Mn2RuC6N6 in P-31m, neutral Mn vacancy, 30-atom cell; evGW0@r2SCAN; calculated ε(lowest unoccupied) − ε(highest occupied): 3.025 eV
(110)-oriented PdSn surface in Pnma, No. 62, d_slab = 9.9 Å; HSE; vacuum work function: 4.41 eV
CaCo₂In₉ in P6/mmm, No. 191, substitutional Rh on the Co site, 1/6 substitution; r2SCAN+rVV10; N(E) within ~0.4 eV of EF: 0.300 states/eV per atom
(11-20)-oriented CoNi₄Cu₃ surface in P3m1, No. 156, d_slab = 3.7 Å; EAM (force field); E_surf: 1.95 J/m^2
Zn₃S₂Se in Pm, No. 6, substitutional Cu on the Zn site (site 6 of 6), 1/12 substitution; PBEsol+D3(BJ); calculated largest gap near EF: 1.466 eV; calculated ε(lowest unoccupied) − ε(highest occupied): 0.000 eV
LaSb₅O₁₂ in R-3m, No. 166, substitutional Pb on the Sb site (6-fold site), 1/10 substitution; AM05 (remark: doubtful: it includes the strain energy of another functional's geometry); substitutional energy: 4.09 eV
Ta₄WTe₁₀ in Cm, No. 8, substitutional Br on the Te site (site 5 of 10), 1/30 substitution; r2SCAN+rVV10; N(E) within ~0.4 eV of EF: 0.553 states/eV per atom
(001)-oriented Hf₂Ta₂C₃ surface in C2/m, No. 12, d_slab = 10.6 Å; HSE (remark: doubtful: it includes the strain energy of another functional's geometry); E_surf: 2.59 J/m^2
(11-20)-oriented HfZr₂NbN₄ surface in R3m, No. 160, d_slab = 4.8 Å; HSE; vacuum work function: 3.21 eV
(11-20)-oriented V₃Ru₄Zn surface in R-3m, No. 166, d_slab = 6.3 Å; HISS; vacuum work function: 4.78 eV
Al2MoO6 in P42/mnm, (001) surface, 8.6 Å film; r²SCAN; EA: 3.74 eV
Ca₃Ag₆Sn₄Si₂ in C2/m, No. 12; PET-MAD-S 1.6 (machine-learned potential); atomic volume: 22.7 Å³ per atom
(001)-oriented Sr₈Ag surface in I4/mmm, No. 139, d_slab = 6.6 Å; HSE (remark: doubtful: the k-mesh, or the interpolation on it, may be too coarse); vacuum work function: 2.58 eV
KNa₂Au₃P₂ in R-3m, No. 166; AM05; E_f: -0.40 eV/atom
ZrSe₂I₂, isolated sheet; WC; ionization potential (IP): 5.84 eV
LaAg₃In₂ in P6₃/mmc, No. 194, neutral La vacancy, supercell of 36 atoms; r²SCAN (remark: doubtful); N(E) within ~0.4 eV of EF: 0.435 states/eV per atom